First-principles data

Within transition-state theory on HSE06-D3(BJ)//r2SCAN+rVV10, the etch step (*Si)3SiBr + Br2(g) → (*Si)2SiBr2 + *SiBr (Br2 breaking the Si-Si back bond) on H-covered Si(111) with one adatom bound to each topmost Si (cell area 1.15 nm²) (remark: r2SCAN+rVV10 missed its lab check on barriers; a lower path may exist) is found to have a log10(r/s⁻¹) for barrier crossing per vacant site from the gas at 1 Torr and 25 °C of -17.5, a log10(r/s⁻¹) for barrier crossing per vacant site from the gas at 1 Torr and 250 °C of -9.2, a log10(r/s⁻¹) for barrier crossing per vacant site from the gas at 1 Torr and 600 °C of -4.6, a log₁₀ of the surface reaction rate constant k (s⁻¹) from the adsorbed state at 25 °C of -12.3, a log₁₀ of the surface reaction rate constant k (s⁻¹) from the adsorbed state at 250 °C of -1.8 and a log₁₀ of the surface reaction rate constant k (s⁻¹) from the adsorbed state at 600 °C of 3.8.

Within PBEsol ΔSCF on r2SCAN+rVV10 geometries, a Zr atom (in C11H24N3Zr, which has no bond to the surface; bonded to 3 N and 5 C) of reacted ZrCp(NMe2)3 (turned into C11H24N3Zr (with H from the slab, with no bond to the surface)) on Ru(0001), with a full layer of H in fcc hollows (coverage 0.99 per nm²) (remark: its lab check passed, but had no case like this; its calibration, in a metal, may not carry over; other products may be lower; a charge-transfer final state, so the main line may lie higher; less sure for a transition metal in a compound) is found to have a Zr 3d5/2 BE (vs. E$_F$, one-point calibration to experiment) of 180.97 eV.

The reaction NH2* + H* → NH3(g) (recombinative desorption) at two neighbouring top atoms (Ga-NH2 and Ga-H) on otherwise hydrogen-covered GaN (0001) face with a single Si atom incorporated at the closest equivalent outermost-layer site not directly bonded to the reaction center (H adatoms at 0.75 per surface atom, 1.05 nm² cell) was studied in RPBE//r2SCAN+rVV10 (remark: r2SCAN+rVV10 missed its lab check on barriers; a higher saddle may lie on the way; the surface rearranged as it relaxed), where its E$_a$ equals 1.58 eV, its backward barrier from the adsorbed products equals 0.52 eV and its overall energy barrier including desorption (largest rise from any state to a later one) equals 1.97 eV.

Within PBEsol, lithium tantalate [R3c] (LiNbO$_3$-type, uniaxial tension along [0001], other stress components relaxed) is found to have a true stress in tension at 1% strain of 2.23 GPa, a true stress in tension at 2.5% strain of 5.56 GPa, a true stress in tension at 5% strain of 11.1 GPa, a true stress in tension at 7.5% strain of 16.2 GPa, a true stress in tension at 10% strain of 20.8 GPa and a true stress in tension at 12.5% strain of 24.9 GPa.

Within optB86b-vdW on r2SCAN geometries, a Mg atom occupying a Si lattice site in tantalum disilicide [P6$_2$22] (remark: not checked against measurements) is found to have a Mg impurity formation energy, referenced to bulk Mg and bulk Si of 1.19 eV.

An H atom (of a hydroxyl; nearest O at 0.977 and 2.00 Å; its O has In at 2.14 Å (which has 5 O), In at 2.31 Å (6 O), In at 2.38 Å (6 O)) at an O vacancy holding two H (charge +2; as one H on metal and a hydroxyl; the missing O was bonded to 2 In, 1 Ga and 1 Zn; nearest metals Ga at 1.8 Å, In at 2.2 Å, Zn at 2.5 Å, In at 2.5 Å and In at 3.6 Å) in non-crystalline In–Ga–Zn oxide with [In]:[Ga]:[Zn] = 2:3:1 was studied in r²SCAN (remark: such values missed their lab check, which had only other elements; a learned potential made the glass), where its ²H quadrupolar coupling constant (C_Q) equals 0.259 MHz and its quadrupole asymmetry parameter η equals 0.07.

Within HSE06, Cl on O's site in amorphous InGaZnO4 of low density (5.24 g/cm³) (at an O site originally bonded to Ga at 1.81 Å, Ga at 1.86 Å, Zn at 2.00 Å) (remark: a learned potential made the glass; not checked against measurements; one site in one model) is found to have an O vacancy filling energy relative to ½Cl$_2$ (q = 0 empty, q = +1 filled, E$_F$ at the CBM, negative if exothermic) of -1.72 eV and an O vacancy filling energy relative to ½Cl$_2$ (q = +2 empty, q = +1 filled, E$_F$ at the CBM, negative if exothermic) of -2.94 eV.

the reaction Al(CH$_3$)$_3$Br* + TaBr$_4$* → Al(CH$_3$)$_2$Br* + Ta(CH$_3$)Br$_4$* on the Al-terminated Al$_3$Ta(110) surface was studied in RPBE//rev-vdW-DF2 (remark: only an estimate, as no saddle converged; further bonds break past the saddle), where its E$_{TS}$ − E$_{IS}$, with the reactants adsorbed separately as the initial state equals 1.99 eV.

Within harmonic transition-state theory on optB88-vdW//rev-vdW-DF2, the reaction Hf(N(CH3)2)2(NH2)* → Hf(N(CH3)2)(NH2)* + N(CH3)2* on Hf/N-terminated HfN(100) (remark: the same calculation in rev-vdW-DF2 missed its lab check on barriers; the program warned about an electronic state) is found to have a 200 °C forward rate constant, log10(k/s⁻¹) of 5.4, a 300 °C forward rate constant, log10(k/s⁻¹) of 6.8, a 400 °C forward rate constant, log10(k/s⁻¹) of 7.7 and a log10 of the reverse rate constant in s⁻¹ at 300 °C, per site at unit coverages of 5.7.

Within LC-ωPBE-D3(BJ)/SMD//B3LYP-D4, aqueous Ge–Ge bond scission in the Ge model cluster GeF$_3$–GeH$_3$ by HF (associative alternative to the lowest reaction path identified, at 1 M etchant with 3 more explicit waters) (remark: this method missed its lab check; ωB97M-V's barriers for Ge and SiGe are far above those from measured etch rates) is found to have an overall free-energy barrier ΔG‡ (25 °C, largest climb from the reactants or any earlier minimum) of 193.2 kJ/mol.

EtCOOH adsorbed on amorphous SiO2 with 4.1 F per nm² (coverage 0.69 per nm², intact) was studied in RPBE-D3//r2SCAN+rVV10 (remark: not checked against measurements; one small patch, and a learned potential made the glass; the surface is metastable, as it has a lower form), where its adsorbate binding energy E$_b$ (more negative = stronger binding) equals -0.47 eV.

the gas-phase dissociative electron attachment e⁻ + TiCl(OMe) → Ti(OMe)⁻ + Cl was studied in CCSD(T)//ωB97X-D3(BJ) (remark: not checked against measurements), where its thermochemical threshold at 0 K equals 4.57 eV.

self-trapped holes (a peroxide at charge +2) in amorphous In-Ga-Zn oxide (In:Ga:Zn = 4:1:1) (on atoms within a few Å of an O site at the top of the valence band, originally bonded to In at 2.05 Å, In at 2.11 Å, In at 2.15 Å) was studied in r²SCAN (remark: a learned potential made the glass; not checked against measurements, and a related check on crystals missed; a single hole may be bound too weakly; one site in one model), where its effective correlation energy U_eff equals 0.10 eV.

The reaction [C2H5O]* + Mo(NtBu)2(NMe2)2 → NMe2* + [C2H5O]Mo(NtBu)2(NMe2) (Mo(NtBu)2(NMe2)2 = bis(tert-butylimido)bis(dimethylamido)molybdenum) at a full inhibitor layer of ethanol (bound by EtOH + OH* → C2H5O* + H2O; 5.4 per nm²) on a-Al$_2$O$_3$ with a surface OH coverage of 7.2 per nm² (supercell area 1.11 nm², p$_{gas}$ = 10 Pa) was studied in transition-state theory on rev-vdW-DF2//r2SCAN+rVV10 (remark: not checked against measurements; crowded by its periodic images; from a constrained structure, not a true saddle; one patch of a glass that a learned potential made; the constraint may raise the top; the products lie above the transition state; the slab has a lower form; with estimated vibrations), where its Arrhenius activation energy of the reaction from the adsorbed state at 250 °C equals 2.05 eV and its common logarithm of the forward reaction rate coefficient (per second, from the adsorbed state) at 250 °C equals -9.6.

Within B3LYP-D4/C-PCM, aqueous Si(NH2)-NH at a corner of the cage Si4(NH)6, whose other corners bear H (before the bond indicated by the dash is attacked) is found to have a Si(central)–N(leaving) bond length of 1.747 Å.

charge-compensated La/Ge co-doped polar orthorhombic Hf$_{0.5}$Zr$_{0.5}$O$_2$ (Pca2_1) with La on 12.5% and Ge on 6.25% of cation sites and vacancies on 3.12% of O sites (zero external stress, single Hf$_{13}$Zr$_{13}$La$_4$Ge$_2$O$_{62}$ SQS cell, concerted ferroelectric switching by O migration across the cation layers via Pbcm) was studied in LDA (remark: not checked against measurements; includes an atom's hop to another site), where its ferroelectric switching energy barrier equals 178.8 meV per formula unit, its end-point energy difference of the switching path (final minus initial) at fixed dopant arrangement equals 27.4 meV per formula unit and its spontaneous polarization P$_s$ (half the switched charge along c) equals 76.5 μC cm⁻².